rhombohedral lithium hexafluoroantimonate(V) in R-3, No. 148, Zn replacing Li (Zn_{Li}), sublattice concentration 1/4 by PBEsol → substitution energy 3.26 eV
C15 V2Ta, Ga replacing vanadium (Ga_{V}), sublattice concentration 1/16 by PBEsol → substitution energy -0.83 eV
orthorhombic Mg5Sb in Cmmm, No. 65, Sn replacing Mg (Sn_{Mg}) (site 2 of 3), sublattice concentration 1/30 by AM05 (remark: doubtful: it includes the strain energy of another functional's geometry) → substitution energy -0.15 eV
tetragonal GaFe2Si in P4/mmm, No. 123, Co replacing Fe (Co_{Fe}), sublattice concentration 1/16 by MACE-MPA-0 (machine-learned potential) → substitution energy -0.38 eV
TaNbMo2 in P4/mmm, W substituting for Ta, 1 in 8 by SevenNet-l3i5 (machine-learned potential) → substitution energy 0.34 eV
Zr3Zn3N in Fd-3m, Cd substituting for Zr, 1 in 12 by PBEsol → substitution energy 2.22 eV
orthorhombic GaTi2 in Cmcm, No. 63, Mo replacing Ti (Mo_{Ti}) (next to 4 Ga and 8 Ti), sublattice concentration 1/24 by HSE06 → substitution energy -0.10 eV
hexagonal Ga2Rh3Ca in P6/mmm, No. 191, Zn replacing Ga (Zn_{Ga}), sublattice concentration 1/12 by PET-MAD-S 1.6 (machine-learned potential) → substitution energy 0.86 eV